DFT results

Task: estimate the DFT (r2SCAN) result for cadmium(II) telluride (F-43m) ([110] tensile deformation with full transverse and shear relaxation).
Answer: distance between the Cd-Te neighbours that the load stretches most (at 0% tensile strain) 2.838 Å, distance between the Cd-Te neighbours that the load stretches most (at 1% tensile strain) 2.843 Å, distance between the Cd-Te neighbours that the load stretches most (at 2.5% tensile strain) 2.852 Å, distance between the Cd-Te neighbours that the load stretches most (at 5% tensile strain) 2.869 Å, distance between the Cd-Te neighbours that the load stretches most (at 7.5% tensile strain) 2.888 Å and distance between the Cd-Te neighbours that the load stretches most (at 10% tensile strain) 2.910 Å